DFT results

According to r2SCAN, an O atom (bonded to 3 In at 2.10 to 2.24 Å) in amorphous In-Ga-Zn oxide (In:Ga:Zn = 3:1:2) (defect-free, quenched sample 1) (remark: such values missed their lab check; a learned potential made the glass) has a NQCC C_Q for ¹⁷O of 4.75 MHz and an asymmetry parameter of the nuclear quadrupole interaction of 0.46.
At the harmonic transition-state theory on rev-vdW-DF2 level, the elementary step CH2OH* → CH2* + OH* over the Si termination of hexagonal MoSi2(10-11) (remark: this method missed its lab check on barriers; the surface itself rearranges) shows a log10 k_f(200 °C) in s⁻¹ of 6.2, a log10 k_f(300 °C) in s⁻¹ of 7.5 and a log10 k_f(400 °C) in s⁻¹ of 8.5.
At the scalar-relativistic LDA level, a free pair of neutral helium and rhenium atoms (lowest state found, E(AB) − E(A) − E(B)) (remark: not checked against measurements; lacks spin-orbit coupling, which matters here) shows an E_int at R = 2 Å of 0.641 eV, an E_int at R = 2.2 Å of 0.383 eV, an E_int at R = 2.4 Å of 0.218 eV, an E_int at R = 2.6 Å of 0.114 eV, an E_int at R = 2.8 Å of 0.052 eV and an E_int at R = 3 Å of 0.017 eV.
At the r2SCAN+rVV10//rev-vdW-DF2 level, the elementary step SiCl2SiCl3* + * → SiCl3* + SiCl2* on Si-terminated TaSi2(10-12) (remark: the same calculation in rev-vdW-DF2 missed its lab check) shows an E_TS − E_IS, with the adsorbed reactant as initial state of 0.67 eV.
According to optB88-vdW//r2SCAN+rVV10, the reaction O-H* + Ru(tmm)(CO)3 → O-Ru(CO)3(tmm·H)* (Ru(tmm)(CO)3 = tricarbonyl(trimethylenemethane)ruthenium) at a full inhibitor layer of aniline (bound by aniline + OH* → C6H6N* + H2O; 4.2 per nm²) on a-HfO2 with an OH site density of 6.7 sites/nm² (A = 1.19 nm² per cell) (remark: not checked against measurements; from a constrained structure, not a true saddle; one patch of a glass that a learned potential made) has a transition-state energy referenced to the reactants at infinite separation of 3.82 eV, an E_TS − E_IS, with the adsorbed state as initial state (IS) of 4.45 eV and a shift of the transition-state energy by the inhibitor, inhibited less uninhibited surface, each at its best site of 3.57 eV.
At the r2SCAN level, an O atom (bonded to 2 Ga and 2 Zn; 2.63 Å from the defect) at an O vacancy (charge 0; the missing O was bonded to 3 Ga; nearest metals Ga at 1.6 Å, Ga at 1.7 Å, Ga at 2.4 Å, Ga at 2.8 Å and Zn at 3.1 Å) in amorphous Ga-Zn oxide (Ga:Zn = 2:1) (remark: not checked against measurements; a learned potential made the glass; includes a lasting rearrangement of the glass; with the core hole its sign may differ) shows an initial-state oxygen 1s core-electron binding energy minus its mean value in the film without defects of -0.50 eV and an O 1s binding energy shift in the initial-state approximation, relative to the same atom without the defect of -0.08 eV.
According to DD-PBE0 on r2SCAN geometries, an extra Ni atom in organosilicate glass (SiCOH) with two methyl groups to three Si (charge +2, Fermi level at mid-gap, mean over cells' lowest sites) (remark: not checked against measurements; the glass is a bond-switching model) has a solution energy referenced to the isolated Ni atom of -0.78 eV.
At the PBEsol level, lithium- and boron-codoped wurtzite ZnO, with 25% and 25% of cation sites occupied, respectively (0 GPa, Zn24Li12B12O48 quasirandom supercell, single configuration, one polar domain) (remark: the same calculation in r2SCAN+rVV10 missed its lab check) shows a 33 component of the piezoelectric strain tensor d of 13.6 pm/V, a 31 component of the piezoelectric strain tensor d of -6.7 pm/V, a 15 component of the piezoelectric strain tensor d of -8.7 pm/V and a substrate-clamped piezoelectric response d33,f along c of 7.16 pm/V.
At the r2SCAN-D4//PBE0-D3(BJ) level, the gas-phase reaction Al(N(CH3)2)2(Me-amd) → AlH(N(CH3)2)(Me-amd) + CH3NCH2 (Me-amd: N,N'-dimethylacetamidinate) (remark: not checked against measurements) shows a molar enthalpy of reaction at 298 K of 168.7 kJ mol⁻¹.
According to r2SCAN-D4//ωB97X-D3(BJ), the gas-phase silylation Al(CH3CH(CH3)O)(CH3)2 + Si2H6 → Al(CH3CH(CH3)O)(SiH3)(CH3) + SiH3CH3 (remark: not checked against measurements) has an enthalpy change from reactants to products at 298 K of 3.1 kJ mol⁻¹.
According to RPBE//rev-vdW-DF2, the TiSi2(131) surface step HCN(ad) → CN(ad) + H(ad) (Strukturbericht C54, Si/Ti-terminated, cell edges a < b < c) (remark: the surface itself rearranges) has an E_TS − E_IS, with the adsorbed reactant as initial state of 0.67 eV.
According to r2SCAN, the (41-52) twin boundary in WC-type TaN (remark: a lower structure may exist) has a radius of the largest interstitial hole, to the nearest nucleus of 2.13 Å.
According to r2SCAN on r2SCAN+rVV10 geometries, one H2O molecule in hydrogenated silicon-rich silicon nitride (SRN, a-SiN:H, H atomic fraction 13%) represented by Si52N56H16 (min.-energy site, 1 cell, d(center–nearest atom) = 1.98 Å in pristine glass, min. contact d(H···H) = 1.79 Å) (remark: not checked against measurements; the glass is a bond-switching model; for the intact gas, which may also react with the glass) has a dissolution energy (referenced to the free gas, negative if favorable) of -0.09 eV.
At the r2SCAN level, B(Be) in bromellite (beryllium oxide) (charge +1, atom: Be with 4 O at 1.63 to 1.72 Å, 2.7 Å from the defect) shows a ground-state q_Bader(Be) of 1.72 e and a defect-induced change in the Bader charge on beryllium of 0.00 e.
At the r2SCAN-D4//ωB97X-D3(BJ) level, the gas-phase dissociative ionization e⁻ + VCl3(OEt) → VCl3 + OEt⁺ (rearranged) + 2 e⁻ (remark: not checked against measurements) shows a thermochemical threshold at 0 K of 9.95 eV.
According to r2SCAN+rVV10, the reaction H2O(g) → OH* + H* (dissociative adsorption; OH goes to the Al adatom and H to the N rest atom) at an adatom and the nearest rest atom (bare Al and bare N) on Al-adatom-stabilized clean AlN(000-1)-(2×2) surface (A = 1.00 nm² per surface cell) has a ZPE correction to the activation barrier, relative to the adsorbed state of -0.06 eV, a ΔE_ZPE of the TS with respect to the separated reactants of 0.04 eV, a zero-point vibrational contribution to ΔE_ads in the pre-reaction state of 0.10 eV and a ZPE contribution to the overall reaction energy, from the separated reactants to the product of 0.08 eV.
At the r2SCAN level, a self-supporting film (orientation (111), thickness 1.76 nm) of rhodium (Fm-3m, No. 225) (slab of 8 atomic layers, ordered O adlayer (8 atoms/nm²) on the top surface, 300 K, transport along [1-21]) (remark: not checked against measurements; magnetic here, unlike the bulk, perhaps spuriously; functionals differ widely on its moments) shows a ballistic conductance divided by width (G_b/W) of 35.3 G₀/nm, a Sharvin conductance per unit area of 1.56 ×10¹⁵ S/m², a ballistic conductance per area normalized to the bulk value of 0.674, a conductivity normalised by its bulk value at the same constant τ of 0.488 and a majority-spin fraction of the ballistic conductance of 50 %.
At the r2SCAN+rVV10//rev-vdW-DF2 level, the reaction CCHCHC* → CHCHC* + C* on Al-terminated θ-CuAl2(001) (remark: not checked against measurements) shows a ΔE of reaction with adsorbates at infinite separation of 0.35 eV.
According to r2SCAN-D4//ωB97X-D3(BJ), the gas-phase dissociative electron attachment e⁻ + GeCl(NH2)2 → GeCl(NH2)⁻ + NH2 (remark: not checked against measurements) has a thermochemical threshold at 0 K of 0.86 eV.
According to HSE06 on r2SCAN geometries, an In atom (bonded to 5 O; 2.64 Å from the defect) at interstitial H (charge -1; as a hydroxyl; nearest metals Zn at 2.6 Å, In at 2.6 Å, In at 2.7 Å, Ga at 2.8 Å and Ga at 3.1 Å) in a-InGaZnO (In:Ga:Zn = 4:2:3) (remark: such values missed their lab check, which had only other elements; a learned potential made the glass; it may ionize in a larger cell; metals trap two of the electrons, and in HSE06 such forms are almost never as stable as charge +1) has a nuclear quadrupole interaction constant C_Q(¹¹⁵In) of 205 MHz.
According to PBEsol, polar orthorhombic (Pca21) ZrO2 with Lu on 6.25% of the cation sites and Nb on 6.25% of the cation sites (stress-free, one quasi-random Zr28Lu2Nb2O64 cell, lowest unconstrained path found for polarization reversal in 32 formula units) (remark: not checked against measurements; its saddle is one of uniform reversal) has a ferroelectric switching barrier of 33.4 meV per formula unit.
At the ωB97M-V//ωB97X-D3(BJ) level, gaseous HfClBr2 (name: dibromochlorohafnium) shows a cation relaxation energy (E_relaxed − E_neutral geometry) of -0.22 eV and an anion relaxation energy (E_relaxed − E_neutral geometry) of -0.03 eV.
According to G₀W₀@r2SCAN + r2SCAN relaxation energies, Ag(i) in B-tantalum pentoxide (C2/c, No. 15) (remark: a lower state may be missing; less sure for a partly filled d or f shell; the host's gap is unsure; not converged with the cell's size; not checked against measurements) has a transition level ε(2+/1+) measured from the VBM of 1.10 eV.
At the rev-vdW-DF2 level, pseudomorphic Ni on Au(110) (remark: the same calculation in r2SCAN+rVV10 missed its lab check on wetting; the program warned about an electronic state; includes a change of the substrate itself; a form with a torn or sheared substrate is lower) shows an adsorption energy per atom of the first monolayer, free-atom reference (positive = exothermic) of 4.16 eV.
At the r2SCAN level, Zr substituting for Al at the (110) antiphase boundary in aluminum arsenide (F-43m, No. 216) (after a lateral shift from the ideal structure, charge state +1) (remark: not checked against measurements) shows an E_seg at the site nearest the fault plane, negative for binding of 0.386 eV and a segregation energy at the lowest-energy site near the fault (negative = bound) of -0.127 eV.
According to PBE0-D3(BJ), the gas-phase reaction SF2 → SF + F (remark: not checked against measurements) has a bond strength as the dissociation enthalpy at T = 298 K of 364.7 kJ mol⁻¹ and a ΔS of reaction at T = 298 K and p = 1 bar of 126 J/(mol K).
According to r2SCAN, an In atom (with a share of the trapped electrons; neighbours O at 2.10, 2.30 and 2.33 Å; nearest metal Zn at 2.58 Å; 3.13 Å from the defect) at interstitial H (charge -1; as a hydroxyl; nearest metals Zn at 2.3 Å, Zn at 2.4 Å, Zn at 2.5 Å, In at 2.8 Å and Zn at 3.0 Å) in amorphous In-Zn oxide (In:Zn = 1:2) (remark: such values missed their lab check, which had only other elements; a learned potential made the glass; metals trap two of the electrons, and in HSE06 such forms are almost never as stable as charge +1) has a nuclear quadrupole interaction constant C_Q(¹¹⁵In) of -501 MHz and an asymmetry parameter of the nuclear quadrupole interaction of 0.36.
At the r2SCAN with spin–orbit coupling level, AlB2-type yttrium diboride (at the r2SCAN equilibrium geometry) shows a (ρ₀λ)_a, constant mean free path of 11.2 ×10⁻¹⁶ Ω m², a c-axis ρ₀λ figure of merit in the constant-mean-free-path approximation of 15.1 ×10⁻¹⁶ Ω m² and a ρ×λ figure of merit (constant mean free path, from the isotropic average of the conductivity tensor) of 12.2 ×10⁻¹⁶ Ω m².
At the ωB97M-V/SMD//B3LYP-D4 with no outer waters level, aqueous [Ni(C6H5O)(H2O)5]⁺ (octahedral, triplet, ligand bound by 1 phenolic O; ligand, in any protonation state: phenolate) shows a HOMO level of -8.001 eV, an ε_LUMO (orbital may be diffuse) of 0.508 eV, a solvation energy ΔE_solv in implicit solvent of -327.7 kJ mol⁻¹ and a dipole moment in the center-of-mass frame of 12.17 D.
At the HSE06-D3(BJ)//r2SCAN+rVV10 level, hexafluoroacetylacetone (enol) adsorbed on amorphous Si3N4 film surface with NH2 and NH site densities of 4.3 and 4.3 nm⁻², respectively (A = 1.16 nm² per cell) (remark: not checked against measurements; one patch of a glass that a learned potential made; the slab has a lower form) shows a molecular adsorption energy, E(surface + molecule) − E(surface) − E(molecule) of -0.75 eV.
According to rev-vdW-DF2//r2SCAN+rVV10, the reaction HfCp(NMe2)3 → C11H22HfN3* + H* (by C-H scission; HfCp(NMe2)3 = (cyclopentadienyl)tris(dimethylamido)hafnium) at a full inhibitor layer of 3-hexyne (bound by hexyne → C6H9* + ½ H2; 3.2 per nm²), less one molecule per cell, on bare Ru(0001) (1.57 nm² cell) (remark: not checked against measurements) has a transition-state energy referenced to the reactants at infinite separation of 0.51 eV, an E_TS − E_IS, with the adsorbed state as initial state (IS) of 1.16 eV, a shift of the transition-state energy by the inhibitor, inhibited less uninhibited surface, each at its best site of 2.84 eV and a ΔE, separated reactants → adsorbed products of 0.08 eV.
At the HSE06 level, K on Ga's site in wurtzite GaN (P63mc) (in its lowest form at each charge) (remark: not checked against measurements) shows a defect relaxation volume in charge state -1 at E_F = E_VBM of 15.2 Å3, a defect relaxation volume in charge state -1 at E_F = E_CBM of 9.1 Å3, a dE_f/dε_∥ ((001) biaxial strain, tension positive, charge state -1, E_F = E_VBM) of -290 meV/%, a minimum ∂E_form/∂ε over orientations, uniaxial tension along [100] with lateral relaxation, charge state -1, Fermi level at E_v of -103 meV/% and a formation energy change per unit tensile strain under [100] uniaxial stress, highest value over orientations, q = -1, E_F at the valence band maximum of -90 meV/%.